Computed values

crystal & symmetry & system & functional & remark & result \\
\hline
Au-Cu-Sn compound Au$_{2}$Cu$_{2}$Sn & I4mm, #107 & - & r2SCAN & - & lowest Γ-point phonon frequency excluding acoustic modes (imaginary reported as negative) 47.20 cm-1 \\
Al$_{3}$As$_{2}$Sb & P6$_{3}$mc, #186 & - & r2SCAN & - & lowest Γ-point phonon frequency excluding acoustic modes (imaginary reported as negative) 38.30 cm-1; mean κ$_{lat}$ (T = 300 K) 41.88 W/(m·K); κ$_{lat}$ ⊥ c at room temperature 49.60 W/(m·K); lattice thermal conductivity κ$_{L}$ along c at room temperature 26.46 W/(m·K); orientation-averaged phonon thermal conductivity at room temperature for isotopically pure material 42.57 W/(m·K) \\
CdHgTe2 & P-4m2 & at 8 GPa & r2SCAN & - & lowest Γ-point phonon frequency excluding acoustic modes (imaginary reported as negative) -26.52 cm-1 \\
HfZrTa2Ge2 & I4mm & -0.5% uniaxial strain along [110] & PBEsol & - & lowest Γ-point phonon frequency excluding acoustic modes (imaginary reported as negative) 99.61 cm-1 \\
NaSnBr3 & Cmc21 & +1% biaxial strain in the (010) plane & rVV10 & - & lowest Γ-point phonon frequency excluding acoustic modes (imaginary reported as negative) 27.44 cm-1 \\
rubidium osmium fluoride RbOsF$_{6}$ & R-3m, #166 & - & vdW-DF-C09 & - & lowest Γ-point phonon frequency excluding acoustic modes (imaginary reported as negative) -48.09 cm-1 \\
ZnYGaSe$_{2}$STe & P1, #1 & - & r2SCAN & doubtful: it relaxed to a cell whose proportions differ from the given one's by over 8% & lowest Γ-point phonon frequency excluding acoustic modes (imaginary reported as negative) 50.87 cm-1; ⟨ε$_{∞}$⟩ 6.343; long-wavelength refractive index n$_{∞}$ averaged over polarisation directions 2.518 \\
Zn3SSeTe & Imm2 & - & PET-OMat-S (machine-learned potential) & - & lowest Γ-point phonon frequency excluding acoustic modes (imaginary reported as negative) 53.45 cm-1; mean κ$_{lat}$ (T = 300 K) 9.111 W/(m·K); orientation-averaged phonon thermal conductivity at room temperature for isotopically pure material 9.418 W/(m·K) \\